r²SCAN run on tetragonal Mg₄Au₅Al (P4/mmm), (101)-oriented surface, 12.7-Å-thick slab finished: specific surface energy = 1.14 J/m2
GGA-PBEsol run on rhombohedral SrCuAl₂ (R3̄m), Ca_{Sr} defect, site fraction 1/8 finished: substitution energy E_sub = 0.02 eV
r²SCAN run on trigonal InBP₂ (P3m1) finished: calculated Eg = 0.00 eV
HSE06 run on orthorhombic Si₈CGe₇ (Pmm2) finished: calculated highest occupied to lowest unoccupied eigenvalue gap = 0.107 eV
r2SCAN+rVV10 run on hexagonal CuSe₂ (P6₃/mmc), (101̄0)-oriented surface, 9.8-Å-thick slab finished: specific surface energy = 0.38 J/m2
MS-PBEl run on rhombohedral PtPd₃Bi₈ (R3̄) finished: N(E) within ~0.4 eV of EF = 0.453 states/eV per atom
HSE06 run on hexagonal TiS (P6̄m2), Sc_{Ti} defect, site fraction 1/18 (remark: doubtful: it includes the strain energy of another functional's geometry) finished: substitution energy E_sub = -0.25 eV
r²SCAN run on InAs, Mn_{In} defect, dopant: Mn, 25% finished: calculated highest occupied to lowest unoccupied eigenvalue gap = 0.000 eV
TASK run on monoclinic H₂MnP₂O₇ (C2/c) finished: largest on-site spin moment = 4.683 μ_B
PBEsol+D3(BJ) run on orthorhombic Mg₅Sb (Cmmm) finished: N(E) within ~0.2 eV of EF = 0.409 states/eV per atom
OFR2 run on monoclinic ordered Ga₀.₈Al₀.₂As₀.₂Sb₀.₈ (Cm), neutral Sb_{Ga} defect (site 2 of 4), supercell size: 30 atoms, reference: pure elements (remark: doubtful: it includes the strain energy of another functional's geometry) finished: defect formation energy = 1.91 eV
GGA-PBEsol run on triclinic Li₃VOF₅ (P1), neutral Vac_{Li} defect (site 1 of 3), cell size N_atoms = 30 finished: mean outward relaxation of the nearest neighbours around the defect = 0.106 Å, maximum host-atom displacement = 0.342 Å